Simulation summary

crystal	symmetry	system	functional	remark	result
MgSO4	Cmcm	temperature: 300	r2SCAN+U+rVV10	-	r2SCAN+U Boltzmann-transport lattice thermal conductivity κ<sub>l</sub> along the highest-κ direction at 300 K 14.68 W/mK; average lattice thermal conductivity of the isotopically pure crystal at 300 K (BTE, r2SCAN+U) 10.85 W/mK; four-phonon contribution to the total scattering rate of heat-carrying phonons at 300 K (BTE, r2SCAN+U) 9.1 %; phonon mean free path at 50% cumulative lattice thermal conductivity at 300 K (BTE, r2SCAN+U) 21.0 nm; κ<sub>L</sub> along a at 300 K (BTE, r2SCAN+U) 14.68 W/mK; r2SCAN+U phonon thermal conductivity in the b direction at 300 K from the Boltzmann transport equation 8.87 W/mK
monoclinic BaSr<sub>2</sub>Y<sub>2</sub>Cu<sub>2</sub>PtO<sub>10</sub>	C2/m, #12	temperature: 300, grain: 20	r2SCAN+U	without scattering by spins	r2SCAN+U Boltzmann-transport lattice thermal conductivity κ<sub>l</sub> along the highest-κ direction at 300 K 1.76 W/mK; average lattice thermal conductivity of the isotopically pure crystal at 300 K (BTE, r2SCAN+U) 1.58 W/mK; κ<sub>L</sub> along a at 300 K (BTE, r2SCAN+U) 1.52 W/mK; r2SCAN+U phonon thermal conductivity in the b direction at 300 K from the Boltzmann transport equation 1.63 W/mK; r²SCAN+U Boltzmann transport lattice thermal conductivity κ<sub>lat</sub> along [001] at 300 K 1.67 W/mK
monoclinic ZnFeF<sub>4</sub>	P2/c, #13	temperature: 300, grain: 20	r2SCAN+U	without scattering by spins	r2SCAN+U Boltzmann-transport lattice thermal conductivity κ<sub>l</sub> along the highest-κ direction at 300 K 2.83 W/mK; average lattice thermal conductivity of the isotopically pure crystal at 300 K (BTE, r2SCAN+U) 2.70 W/mK; κ<sub>L</sub> along a at 300 K (BTE, r2SCAN+U) 2.80 W/mK; r2SCAN+U phonon thermal conductivity in the b direction at 300 K from the Boltzmann transport equation 2.73 W/mK; r²SCAN+U Boltzmann transport lattice thermal conductivity κ<sub>lat</sub> along [001] at 300 K 2.56 W/mK
cubic Ni<sub>7</sub>O<sub>8</sub>	Fm-3m, #225	temperature: 300	r2SCAN+U	without scattering by spins	r2SCAN+U Boltzmann-transport lattice thermal conductivity κ<sub>l</sub> along the highest-κ direction at 300 K 17.46 W/mK; average lattice thermal conductivity of the isotopically pure crystal at 300 K (BTE, r2SCAN+U) 17.78 W/mK; κ<sub>L</sub> along a at 300 K (BTE, r2SCAN+U) 17.46 W/mK; r2SCAN+U phonon thermal conductivity in the b direction at 300 K from the Boltzmann transport equation 17.46 W/mK; r²SCAN+U Boltzmann transport lattice thermal conductivity κ<sub>lat</sub> along [001] at 300 K 17.46 W/mK
trigonal disodium sulfite (Na<sub>2</sub>SO<sub>3</sub>)	P-3, #147	-	r2SCAN+U+rVV10	-	r2SCAN+U Boltzmann-transport lattice thermal conductivity κ<sub>l</sub> along the highest-κ direction at 300 K 1.47 W/mK
orthorhombic Ba<sub>2</sub>LaCu<sub>2</sub>NbO<sub>8</sub>	Ima2, #46	temperature: 300	r2SCAN+U	without scattering by spins	r2SCAN+U Boltzmann-transport lattice thermal conductivity κ<sub>l</sub> along the highest-κ direction at 300 K 4.40 W/mK; average lattice thermal conductivity of the isotopically pure crystal at 300 K (BTE, r2SCAN+U) 3.69 W/mK; κ<sub>L</sub> along a at 300 K (BTE, r2SCAN+U) 2.24 W/mK; r2SCAN+U phonon thermal conductivity in the b direction at 300 K from the Boltzmann transport equation 4.40 W/mK; r²SCAN+U Boltzmann transport lattice thermal conductivity κ<sub>lat</sub> along [001] at 300 K 4.37 W/mK
triclinic Pb<sub>2</sub>Cu(PO<sub>4</sub>)<sub>2</sub>	P-1, #2	temperature: 300	r2SCAN+U	without scattering by spins	r2SCAN+U Boltzmann-transport lattice thermal conductivity κ<sub>l</sub> along the highest-κ direction at 300 K 1.81 W/mK; average lattice thermal conductivity of the isotopically pure crystal at 300 K (BTE, r2SCAN+U) 1.33 W/mK; κ<sub>L</sub> along a at 300 K (BTE, r2SCAN+U) 1.31 W/mK; r2SCAN+U phonon thermal conductivity in the b direction at 300 K from the Boltzmann transport equation 1.75 W/mK; r²SCAN+U Boltzmann transport lattice thermal conductivity κ<sub>lat</sub> along [001] at 300 K 1.11 W/mK
MgNi4O8	R-3m	temperature: 300, grain: 1	r2SCAN+U	without scattering by spins	r2SCAN+U Boltzmann-transport lattice thermal conductivity κ<sub>l</sub> along the highest-κ direction at 300 K 44.37 W/mK; average lattice thermal conductivity of the isotopically pure crystal at 300 K (BTE, r2SCAN+U) 34.13 W/mK; κ<sub>L</sub> along a at 300 K (BTE, r2SCAN+U) 44.37 W/mK; r2SCAN+U phonon thermal conductivity in the b direction at 300 K from the Boltzmann transport equation 44.37 W/mK; r²SCAN+U Boltzmann transport lattice thermal conductivity κ<sub>lat</sub> along [001] at 300 K 9.66 W/mK
triclinic Gd<sub>3</sub>CuO<sub>6</sub>	P-1, #2	temperature: 300	r2SCAN+U	without scattering by spins	r2SCAN+U Boltzmann-transport lattice thermal conductivity κ<sub>l</sub> along the highest-κ direction at 300 K 3.94 W/mK; average lattice thermal conductivity of the isotopically pure crystal at 300 K (BTE, r2SCAN+U) 3.59 W/mK; κ<sub>L</sub> along a at 300 K (BTE, r2SCAN+U) 3.93 W/mK; r2SCAN+U phonon thermal conductivity in the b direction at 300 K from the Boltzmann transport equation 3.75 W/mK; r²SCAN+U Boltzmann transport lattice thermal conductivity κ<sub>lat</sub> along [001] at 300 K 3.12 W/mK
monoclinic NaTi(HPO<sub>4</sub>)(PO<sub>4</sub>)	Pc, #7	temperature: 300	r2SCAN+U	-	r2SCAN+U Boltzmann-transport lattice thermal conductivity κ<sub>l</sub> along the highest-κ direction at 300 K 3.59 W/mK; average lattice thermal conductivity of the isotopically pure crystal at 300 K (BTE, r2SCAN+U) 2.51 W/mK; four-phonon contribution to the total scattering rate of heat-carrying phonons at 300 K (BTE, r2SCAN+U) 20.0 %; phonon mean free path at 50% cumulative lattice thermal conductivity at 300 K (BTE, r2SCAN+U) 8.9 nm; κ<sub>L</sub> along a at 300 K (BTE, r2SCAN+U) 3.58 W/mK; r2SCAN+U phonon thermal conductivity in the b direction at 300 K from the Boltzmann transport equation 2.17 W/mK
monoclinic Ti<sub>2</sub>VO<sub>4</sub>	C2/m, #12	temperature: 300	r2SCAN+U	without scattering by spins	r2SCAN+U Boltzmann-transport lattice thermal conductivity κ<sub>l</sub> along the highest-κ direction at 300 K 21.96 W/mK; average lattice thermal conductivity of the isotopically pure crystal at 300 K (BTE, r2SCAN+U) 18.94 W/mK; κ<sub>L</sub> along a at 300 K (BTE, r2SCAN+U) 13.93 W/mK; r2SCAN+U phonon thermal conductivity in the b direction at 300 K from the Boltzmann transport equation 20.28 W/mK; r²SCAN+U Boltzmann transport lattice thermal conductivity κ<sub>lat</sub> along [001] at 300 K 21.60 W/mK
K2NiF4-type Sr<sub>2</sub>MnO<sub>4</sub>	-	temperature: 300	r2SCAN+U	without scattering by spins	r2SCAN+U Boltzmann-transport lattice thermal conductivity κ<sub>l</sub> along the highest-κ direction at 300 K 11.81 W/mK; average lattice thermal conductivity of the isotopically pure crystal at 300 K (BTE, r2SCAN+U) 10.49 W/mK; κ<sub>L</sub> along a at 300 K (BTE, r2SCAN+U) 11.81 W/mK; r2SCAN+U phonon thermal conductivity in the b direction at 300 K from the Boltzmann transport equation 11.81 W/mK; r²SCAN+U Boltzmann transport lattice thermal conductivity κ<sub>lat</sub> along [001] at 300 K 7.72 W/mK